{"compound": "TbPd₂Ge₂", "space_group": "I4/mmm, no. 139", "system": "(100) facet, 4.2 Å thick", "method": "PBEsol", "average DOS within approximately ±0.2 eV of the Fermi level [states/eV per atom]": 2.069, "spin polarisation near the Fermi level [%]": -67.28, "highest spin magnetic moment among all atomic sites [μB]": 5.731}
{"compound": "half-Heusler CaAuBi", "method": "r²SCAN", "average DOS within approximately ±0.2 eV of the Fermi level [states/eV per atom]": 0.101}
{"compound": "ScZrGe4", "space_group": "Amm2", "system": "(010) surface, 3.8 Å film", "method": "r²SCAN", "average DOS within approximately ±0.2 eV of the Fermi level [states/eV per atom]": 0.358}
{"compound": "Mg₂LaZn₂", "space_group": "I4/mmm, no. 139", "system": "(100) facet, 4.3 Å thick", "method": "HSE06", "average DOS within approximately ±0.2 eV of the Fermi level [states/eV per atom]": 0.824}
{"compound": "MoAlN₂", "space_group": "P3m1, no. 156", "system": "(112̄0) facet, 4.5 Å thick", "method": "r²SCAN", "average DOS within approximately ±0.2 eV of the Fermi level [states/eV per atom]": 0.260}
{"compound": "Mg2Sc2Ag3", "space_group": "R-3m", "method": "PBEsol", "average DOS within approximately ±0.2 eV of the Fermi level [states/eV per atom]": 0.550}
{"compound": "IrNiSn₄", "space_group": "P4/mmm, no. 123", "system": "(101) facet, 14.5 Å thick", "method": "r²SCAN", "average DOS within approximately ±0.2 eV of the Fermi level [states/eV per atom]": 0.312}
{"compound": "V₃N₂", "space_group": "R3̄c, no. 167", "system": "(0001) facet, 9.4 Å thick", "method": "LDA", "average DOS within approximately ±0.2 eV of the Fermi level [states/eV per atom]": 0.859}
{"compound": "CrIrCo₂", "space_group": "Cmcm, no. 63", "system": "(110) facet, 8.8 Å thick", "method": "PBEsol", "remark": "doubtful", "average DOS within approximately ±0.2 eV of the Fermi level [states/eV per atom]": 1.214, "spin polarisation near the Fermi level [%]": -5.56, "highest spin magnetic moment among all atomic sites [μB]": 1.258}
{"compound": "Co5InAl4", "space_group": "P4/mmm", "method": "PBEsol", "average DOS within approximately ±0.2 eV of the Fermi level [states/eV per atom]": 0.440}
{"compound": "MgZr₂Ir₃", "space_group": "P4/mmm, no. 123", "system": "(101) facet, 12.4 Å thick", "method": "LDA", "average DOS within approximately ±0.2 eV of the Fermi level [states/eV per atom]": 0.512}
{"compound": "ZrTiPd", "space_group": "I4mm, no. 107", "system": "(100) facet, 7.9 Å thick", "method": "optPBE-vdW", "average DOS within approximately ±0.2 eV of the Fermi level [states/eV per atom]": 1.101}
{"compound": "Sc₃HfPd₄", "space_group": "R3̄m, no. 166", "system": "(112̄0) facet, 11.6 Å thick", "method": "PBEsol", "average DOS within approximately ±0.2 eV of the Fermi level [states/eV per atom]": 0.765}
{"compound": "Rh₅Pt₃", "space_group": "P4/mmm, no. 123", "system": "(110) facet, 9.6 Å thick", "method": "r²SCAN", "remark": "doubtful", "average DOS within approximately ±0.2 eV of the Fermi level [states/eV per atom]": 1.692}
{"compound": "CaMg₅La₄", "space_group": "P4/mmm, no. 123", "method": "r²SCAN", "average DOS within approximately ±0.2 eV of the Fermi level [states/eV per atom]": 0.941}
{"compound": "Sr₂NiCuP₂", "space_group": "P6̄m2, no. 187", "method": "LDA", "average DOS within approximately ±0.2 eV of the Fermi level [states/eV per atom]": 0.398}